Computed values

Task: estimate the rev-vdW-DF2 result for the reaction AlH3(N(CH3)3)* → AlH3* + N(CH3)3* on Al/Sc-terminated Al3Sc(111) precovered with 2.5 (MeCp) per nm² (2.03 nm² cell) (remark: the surface itself rearranges; the layer rearranges into a higher form than its reference, and a lower one may exist; may include a further rebuilding of the surface).
Answer: Al-N distance in the transition state (breaking bond) 2.83 Å, magnitude of the transition state's imaginary frequency (rigid slab) 37 cm-1, net Bader charge on the adsorbate in the transition state -0.48 e and zero-point correction to the forward barrier -0.06 eV